Calculated properties

Zn₆S₅Se (Cm), neutral interstitial H atom (Hᵢ), vs. pure elements, 24 atoms/cell by r²SCAN → ΔEf 2.74 eV
α-copper indium diselenide, biaxially strained by +1.5% in the (001) plane by GGA-PBEsol → cell parameter a 5.849 Å, c-axis length 11.37 Å; vs experiment: unstrained CuInSe2 (tetragonal, I-42d): a = 5.782, c = 11.62 Å
ordered W₀.₅Mo₀.₅O₃ (Pmn2₁), nanosheet, 1-layer by HSE06@PBE (remark: doubtful) → electron affinity 7.05 eV
stolzite (PWO), (0 0 1) face, film 12.3 angstroms in thickness by PET-OMAD-S (machine-learned potential) → surface energy γ 0.27 J/m²
MgHgSe2 (R3m), (11-20) surface, 10.7 Å film by HSE06@PBE → calculated VBM–CBM gap 1.91 eV
CoFe (Cmmm), (010) surface, 16.1 Å film by GGA-PBE → average nearest-neighbour interatomic distance 2.435 Å, vertical distance between the film's topmost and bottommost nuclei 14.26 Å, min. internuclear distance 2.383 Å
Ir₃RuRh₆Ni₂Al₁₂ (Fmm2) by GGA-PBE → average volume per atom 13.4 Å3/atom
Na₂CdSnS₄ (I4̄2m), (0 0 1) face, film 13.1 angstroms in thickness by HSE06@PBE → electron affinity 5.28 eV
cubic zirconium oxysulfide, (0 0 1) face, film 5.7 angstroms in thickness by MACE-MPA-0 (machine-learned potential) → surface energy γ 1.22 J/m²
NbMoN₂ (P3m1), (112̄0) face, film 4.4 angstroms in thickness by GGA-PBE → average nearest-neighbour interatomic distance 2.072 Å, vertical distance between the film's topmost and bottommost nuclei 2.809 Å, min. internuclear distance 1.986 Å
HfTiGe₂O₈ (P1̄) by SCAN → average volume per atom 10.4 Å3/atom
TaWSi₄, (010)-cut slab, film thickness ca. 8 Å, Miller indices {001} referred to the underlying tetragonal lattice by r²SCAN → WF 4.32 eV
tin(IV) nitride (P31c), C replacing N (C_N) (site 4 of 4), 1 in every 16 substituted by GGA-PBEsol → net μ_spin per cell 1 μ_B, maximum site-projected spin moment 0.390 μ_B
Zn5SeTe4 (Imm2) by GGA-PBEsol → cell parameter a 4.227 Å, lattice parameter b 21.12 Å, c-axis length 5.955 Å, volumetric mass density 5.723 g/cm³, average nearest-neighbour interatomic distance 2.551 Å, min. internuclear distance 2.453 Å
Ni₂Cu₃ (Immm) by optB88-vdW (remark: doubtful) → electronic DOS in a window of about ±0.2 eV centered on the Fermi energy 0.702 states/eV per atom
Hf3Zr2N5 (Immm), (010) surface, 9.0 Å film by DFT-LDA → calculated VBM–CBM gap 0.00 eV